Sr₂CaAg₃ (P3̄m1); SOGGA (remark: doubtful: it includes the strain energy of another functional's geometry); E_f -0.17 eV/atom
BeHgGeSe₄ (I4̄), Al incorporated on the Ge sublattice (Al_Ge), 1 out of 5; PBEsol; substitution energy E_sub -0.45 eV
nickel tungstate(001) slab (P2₁/c), 7.5 Å thick film; r2SCAN; net magnetization 0.33 Bohr magnetons per atom
Ag₉Al₂Sn (P4/mmm), neutral Ag-site vacancy (V_Ag) (site 3 of 4), pure-element reservoirs, 24-atom supercell; MACE-MPA-0 (machine-learned potential); energy of formation 0.72 eV
NaAcPb₂S₄ (I4/mmm); PBEsol; lowest optical phonon frequency at Γ (imaginary shown as negative) 48.29 cm-1
MgZn₄Se₅ (I4̄); PBEsol; E_f -0.77 eV/atom
Cr3Si-type Mo₃Pt, Nb incorporated on the Mo sublattice (Nb_Mo), 1 out of 24; PBEsol; near-Fermi-level density of states (DOS, window half-width ≈ 0.4 eV) 0.990 states/eV per atom
MnFe₂Al (I4/mmm), vanadium incorporated on the Fe sublattice, 1 out of 16; BEEF-vdW (remark: doubtful: the moment doesn't fit the electron count, so bands are partly filled on this k-mesh); theoretical highest occupied to lowest unoccupied eigenvalue gap 0.000 eV
Pb5SSe3Te (I4mm), (100) surface, 6.5 Å film; PBEsol; theoretical band gap 0.39 eV
LiYCu₂P₂ (P3̄m1); r2SCAN; near-Fermi-level density of states (DOS, window half-width ≈ 0.2 eV) 0.059 states/eV per atom
Ba₂SrAg (Pnma); MACE-MPA-0 (machine-learned potential) (remark: without LO-TO splitting); ω_max(Γ) 90 cm-1
FePt₄Pd, (101)-cut slab, approximately 11 Å thick, with Co on the outermost Pt sites; HSE12s; net magnetization 1.19 Bohr magnetons per atom
Pt₄Cu₃Al(100) slab (C2/m), 9.9 Å thick film; vdW-DF3-opt1; near-Fermi-level density of states (DOS, window half-width ≈ 0.2 eV) 0.368 states/eV per atom
BaNiPdP₄ (I4̄m2); OFR2 (remark: doubtful); near-Fermi-level density of states (DOS, window half-width ≈ 0.4 eV) 0.358 states/eV per atom
CrPt₂Al (P4/mmm), neutral Al antisite on the Cr site (Al_Cr), 32 atoms per supercell; r2SCAN+rVV10; near-Fermi-level density of states (DOS, window half-width ≈ 0.4 eV) 0.414 states/eV per atom; DOS spin polarization near EF 36.06 %; net magnetic moment of the simulation cell (spin only) 27.73 Bohr magnetons; max. atomic spin moment ms 3.531 Bohr magnetons
In3AlSb4 (R3m), P substituting for Sb (site 4 of 4), 1 in 16; HSE06; theoretical widest gap in the density of states around EF 0.542 eV; theoretical highest occupied to lowest unoccupied eigenvalue gap 0.542 eV
MgHg₂Zn₂Te₅ (I4̄m2); HSEsol; theoretical band gap 1.05 eV
In₅As₄Sb (Cm), neutral interstitial In (Inᵢ), pure-element reservoirs, 30-atom supercell; HSE06 (remark: doubtful: it includes the strain energy of another functional's geometry); energy of formation 2.74 eV
Ba₂YS₃ (P3̄m1); r2SCAN; E_f -2.36 eV/atom
Mg₂Ga₂Al₃ (C2/m); PBEsol; lowest optical phonon frequency at Γ (imaginary shown as negative) 89.48 cm-1
Sr₂Cu₃O₅ (Immm); MACE-MPA-0 (machine-learned potential); E_f -1.58 eV/atom
Sr2AuCu (P21/m), La substituting for Sr (next to 3 Au and 4 Cu), 1 in 16; r2SCAN; substitution energy E_sub 0.00 eV
In₄Ga₃AlAs₈ (Pm), neutral In-site vacancy (V_In) (site 1 of 4), pure-element reservoirs, 32-atom supercell; LDA (remark: doubtful: it includes the strain energy of another functional's geometry); energy of formation 3.40 eV
benitoite-type BaSi₄O₉; r2SCAN-L (remark: doubtful: it includes the strain energy of another functional's geometry); E_f -2.95 eV/atom
GaAl₅PAs₅ (Pmm2), neutral Al antisite on the As site (Al_As) (site 5 of 5), 24 atoms per supercell; PBEsol (remark: doubtful: the moment doesn't fit the electron count, so bands are partly filled on this k-mesh); net magnetic moment of the simulation cell (spin only) 1 Bohr magnetons; max. atomic spin moment ms 0.180 Bohr magnetons
silicon monotelluride (R3̄m), 2D sheet, 3-layer; rVV10; cleavage energy 0.40 J/m²
KAg₂VO₄ (I4̄2m); r2SCAN; electron band mass 1.18 m0
barium uranate (Pbcm), neutral interstitial F atom (Fᵢ), 24 atoms per supercell; SOGGA11; net magnetic moment of the simulation cell (spin only) 1 Bohr magnetons; max. atomic spin moment ms 0.501 Bohr magnetons
In₃Ga₄AlP₈ (Pm), neutral P-site vacancy (V_P) (site 2 of 8), 32 atoms per supercell; r2SCAN; average outward relaxation of the first-neighbor shell around the defect -0.003 Å; maximum atomic displacement in the host lattice 0.533 Å
Cs₂RhF₄Cl₂ (I4/mmm); PBEsol+DMFT; maximum dynamically screened moment of a d shell in the paramagnetic state 0.819 Bohr magnetons; largest instantaneous d-shell moment m_inst 1.356 Bohr magnetons
CrAl₃, (0001)-cut slab, approximately 9 Å thick, with Ga on the outermost Al sites; HSE06; net magnetization 0.84 Bohr magnetons per atom
MgZrNi₂Bi₂(110) slab (I4̄2d), 6.6 Å thick film; r2SCAN+rVV10; surface energy 1.43 J/m²